Simulation summary

Crystal  Symmetry  Case  Functional  Result
SrPdSi  #198  r2SCAN structure  LAK  product of bulk resistivity and electron mean free path, ρ₀λ, for constant mean free path 41.5 ×10⁻¹⁶ Ω m²
NbPS  Immm  r2SCAN structure, axes a < b < c  r²SCAN + SOC  (ρ₀λ)_a, constant mean free path 18.3 ×10⁻¹⁶ Ω m²; (ρ₀λ)_b, constant mean free path 18.6 ×10⁻¹⁶ Ω m²; ρ₀λ product along c (constant mean free path approximation) 45.6 ×10⁻¹⁶ Ω m²; ρ·λ (constant-MFP model, with ρ taken as 3/Tr σ) 23.0 ×10⁻¹⁶ Ω m²
BaCd11  I41/amd  r2SCAN structure  DFT (PBEsol)  (ρ₀λ)_a, constant mean free path 27.6 ×10⁻¹⁶ Ω m²; ρ₀λ product along c (constant mean free path approximation) 34.0 ×10⁻¹⁶ Ω m²; ρ·λ (constant-MFP model, with ρ taken as 3/Tr σ) 29.4 ×10⁻¹⁶ Ω m²
CaZnGe  #194  r2SCAN structure  r2SCAN meta-GGA  (ρ₀λ)_a, constant mean free path 147 ×10⁻¹⁶ Ω m²; ρ₀λ product along c (constant mean free path approximation) 141 ×10⁻¹⁶ Ω m²; ρ·λ (constant-MFP model, with ρ taken as 3/Tr σ) 145 ×10⁻¹⁶ Ω m²
YGa6  #125  r2SCAN structure  HSE06 hybrid DFT  (ρ₀λ)_a, constant mean free path 20.7 ×10⁻¹⁶ Ω m²; ρ₀λ product along c (constant mean free path approximation) 55.4 ×10⁻¹⁶ Ω m²; ρ·λ (constant-MFP model, with ρ taken as 3/Tr σ) 26.1 ×10⁻¹⁶ Ω m²
YNiAl2  Cmcm  r2SCAN structure, axes a < c < b  r²SCAN + SOC  (ρ₀λ)_a, constant mean free path 12.1 ×10⁻¹⁶ Ω m²; (ρ₀λ)_b, constant mean free path 19.8 ×10⁻¹⁶ Ω m²; ρ₀λ product along c (constant mean free path approximation) 27.6 ×10⁻¹⁶ Ω m²; ρ·λ (constant-MFP model, with ρ taken as 3/Tr σ) 17.7 ×10⁻¹⁶ Ω m²
AlB2-type LuB2  P6/mmm  r2SCAN structure  r2SCAN meta-GGA  (ρ₀λ)_a, constant mean free path 10.3 ×10⁻¹⁶ Ω m²; ρ₀λ product along c (constant mean free path approximation) 12.4 ×10⁻¹⁶ Ω m²; ρ·λ (constant-MFP model, with ρ taken as 3/Tr σ) 10.9 ×10⁻¹⁶ Ω m²
ZrNi2Al5  #139  r2SCAN structure  r2SCAN meta-GGA  (ρ₀λ)_a, constant mean free path 13.3 ×10⁻¹⁶ Ω m²; ρ₀λ product along c (constant mean free path approximation) 34.0 ×10⁻¹⁶ Ω m²; ρ·λ (constant-MFP model, with ρ taken as 3/Tr σ) 16.7 ×10⁻¹⁶ Ω m²
β-nickel monohydride  -  r2SCAN structure  r2SCAN meta-GGA  product of bulk resistivity and electron mean free path, ρ₀λ, for constant mean free path 6.95 ×10⁻¹⁶ Ω m²
Nb4CuSi  #124  r2SCAN structure  LAK  (ρ₀λ)_a, constant mean free path 18.7 ×10⁻¹⁶ Ω m²; ρ₀λ product along c (constant mean free path approximation) 9.02 ×10⁻¹⁶ Ω m²; ρ·λ (constant-MFP model, with ρ taken as 3/Tr σ) 13.8 ×10⁻¹⁶ Ω m²
Ca3Ag2Al7  R-3m  r2SCAN structure  r2SCAN meta-GGA  (ρ₀λ)_a, constant mean free path 13.4 ×10⁻¹⁶ Ω m²; ρ₀λ product along c (constant mean free path approximation) 25.9 ×10⁻¹⁶ Ω m²; ρ·λ (constant-MFP model, with ρ taken as 3/Tr σ) 16.0 ×10⁻¹⁶ Ω m²
γ2′-AuCd  -  r2SCAN structure, axes b < a < c  r2SCAN meta-GGA  (ρ₀λ)_a, constant mean free path 8.88 ×10⁻¹⁶ Ω m²; (ρ₀λ)_b, constant mean free path 9.45 ×10⁻¹⁶ Ω m²; ρ₀λ product along c (constant mean free path approximation) 9.62 ×10⁻¹⁶ Ω m²; ρ·λ (constant-MFP model, with ρ taken as 3/Tr σ) 9.30 ×10⁻¹⁶ Ω m²
Hf5ZnSb3  #193  r2SCAN structure  r²SCAN + SOC  (ρ₀λ)_a, constant mean free path 35.6 ×10⁻¹⁶ Ω m²; ρ₀λ product along c (constant mean free path approximation) 28.8 ×10⁻¹⁶ Ω m²; ρ·λ (constant-MFP model, with ρ taken as 3/Tr σ) 33.0 ×10⁻¹⁶ Ω m²
Zr7P4  #12  r2SCAN structure, axes b < c < a  DFT (PBEsol)  ρ·λ (constant-MFP model, with ρ taken as 3/Tr σ) 28.6 ×10⁻¹⁶ Ω m²
LaCuSi  #194  r2SCAN structure  r²SCAN + SOC  (ρ₀λ)_a, constant mean free path 31.3 ×10⁻¹⁶ Ω m²; ρ₀λ product along c (constant mean free path approximation) 76.5 ×10⁻¹⁶ Ω m²; ρ·λ (constant-MFP model, with ρ taken as 3/Tr σ) 39.0 ×10⁻¹⁶ Ω m²
NbPdSi  #62  r2SCAN structure, axes b < a < c  HSE06 hybrid DFT  (ρ₀λ)_a, constant mean free path 17.8 ×10⁻¹⁶ Ω m²; (ρ₀λ)_b, constant mean free path 21.9 ×10⁻¹⁶ Ω m²; ρ₀λ product along c (constant mean free path approximation) 18.1 ×10⁻¹⁶ Ω m²; ρ·λ (constant-MFP model, with ρ taken as 3/Tr σ) 19.1 ×10⁻¹⁶ Ω m²
Pd5SnP  #123  r2SCAN structure  DFT (PBEsol)  (ρ₀λ)_a, constant mean free path 15.3 ×10⁻¹⁶ Ω m²; ρ₀λ product along c (constant mean free path approximation) 14.0 ×10⁻¹⁶ Ω m²; ρ·λ (constant-MFP model, with ρ taken as 3/Tr σ) 14.9 ×10⁻¹⁶ Ω m²
Zr5NiSb3  #193  r2SCAN structure  r²SCAN + SOC  (ρ₀λ)_a, constant mean free path 34.9 ×10⁻¹⁶ Ω m²; ρ₀λ product along c (constant mean free path approximation) 9.55 ×10⁻¹⁶ Ω m²; ρ·λ (constant-MFP model, with ρ taken as 3/Tr σ) 18.5 ×10⁻¹⁶ Ω m²
C11b Zr2Pd  -  r2SCAN structure  r2SCAN meta-GGA  (ρ₀λ)_a, constant mean free path 12.2 ×10⁻¹⁶ Ω m²; ρ₀λ product along c (constant mean free path approximation) 13.9 ×10⁻¹⁶ Ω m²; ρ·λ (constant-MFP model, with ρ taken as 3/Tr σ) 12.7 ×10⁻¹⁶ Ω m²
Chevrel-phase YMo6Se8  -  r2SCAN structure  r2SCAN meta-GGA  (ρ₀λ)_a, constant mean free path 111 ×10⁻¹⁶ Ω m²; ρ₀λ product along c (constant mean free path approximation) 25.4 ×10⁻¹⁶ Ω m²; ρ·λ (constant-MFP model, with ρ taken as 3/Tr σ) 52.3 ×10⁻¹⁶ Ω m²
rhodium ditelluride (RhTe2)  #205  r2SCAN structure  r²SCAN + SOC  product of bulk resistivity and electron mean free path, ρ₀λ, for constant mean free path 15.5 ×10⁻¹⁶ Ω m²
YRh2B2C  I4/mmm  r2SCAN structure  LAK  (ρ₀λ)_a, constant mean free path 13.1 ×10⁻¹⁶ Ω m²; ρ₀λ product along c (constant mean free path approximation) 15.9 ×10⁻¹⁶ Ω m²; ρ·λ (constant-MFP model, with ρ taken as 3/Tr σ) 13.9 ×10⁻¹⁶ Ω m²
BaRh2Si2  #14  r2SCAN structure, axes b < c < a  r²SCAN + SOC  ρ·λ (constant-MFP model, with ρ taken as 3/Tr σ) 36.2 ×10⁻¹⁶ Ω m²
LaNi2Si  R-3m  r2SCAN structure  LAK  (ρ₀λ)_a, constant mean free path 9.27 ×10⁻¹⁶ Ω m²; ρ₀λ product along c (constant mean free path approximation) 26.2 ×10⁻¹⁶ Ω m²; ρ·λ (constant-MFP model, with ρ taken as 3/Tr σ) 11.8 ×10⁻¹⁶ Ω m²